Simulation summary

Compound & Symmetry & System & Method & Remark & E(+1/+2) - E$_{VBM}$ [eV] & E$_{CBM}$ - E(+1/+2) [eV] & E(0/+1) - E$_{VBM}$ [eV] & E$_{CBM}$ - E(0/+1) [eV] & E(−1/0) - E$_{VBM}$ [eV] & E$_{CBM}$ - E(−1/0) [eV] \\
\hline
Ba$_{3}$ScCO$_{3}$F$_{7}$ & Cmcm & V$_{\mathrm{O}}$, 8g site at (0.1, 0.59, 0.25) & HSE & further charges may be stable & 2.69 & 4.46 & 3.04 & 4.11 & 6.39 & 0.76 \\